Calculated properties

DFT-HSE06 gives AlSi (aluminum silicide) in P21/m, monoclinic (remark: doubtful: it includes the strain energy of another functional's geometry) an energy of formation of 0.23 eV per atom. DFT (LDA) predicts that SrPdGe3 (strontium palladium germanide) in Fmm2, orthorhombic has a volume of 19.6 Å³ per atom. optB88-vdW gives Y4GaAs5 (yttrium gallium arsenide) in Imm2, orthorhombic (remark: doubtful) a hole mass (harmonic mean over directions) of 0.924 m_e. LAK gives La3AuAl3Si2 (lanthanum gold aluminum silicide) in P-62m, hexagonal an energy of formation of -0.62 eV per atom. MACE-MPA-0 (machine-learned potential) predicts that CoNiCu intermetallic in P3m1, trigonal has an energy of formation of 0.06 eV per atom. DFT (LDA) predicts that YZrZnCd in I4/mmm has a density of states within about 0.4 eV of the Fermi level of 0.887 states/eV per atom. DFT-r2SCAN gives Hg2InAlBr4 (mercury indium aluminum bromide) in Cm, monoclinic a lowest optical phonon at the zone centre (negative if imaginary) of 10.55 cm⁻¹, a mean electronic relative permittivity of 4.844 and a long-wavelength refractive index (mean over directions) of 2.201. DFT (LDA) gives stannite copper cobalt tin sulfide (remark: not the ground state) a net moment of 0.35 μB per atom. r2SCAN+D3(BJ)-ATM predicts that Ba3Lu2O6 in I4/mmm (remark: without LO-TO splitting) has a top optical phonon of 583 cm⁻¹. DFT-r2SCAN gives thortveitite-type scandium disilicate ([001] axis strained uniaxially by -0.5%) an energy relative to the unstrained cell of 0.153 meV/atom and a uniaxial stress, positive in tension of -0.866 GPa. DFT-PBEsol gives ordered CaTe0.2Se0.8 in Immm, orthorhombic (pressure: 0.5 GPa) (remark: without LO-TO splitting) a top optical phonon of 242 cm⁻¹. HSE06+BSE predicts that Li2BaSnO4 (lithium barium tin oxide) in I-42m, tetragonal (at the lattice parameters of Li2BaGeO4) has a refractive index at 589 nm with excitons of 2.032.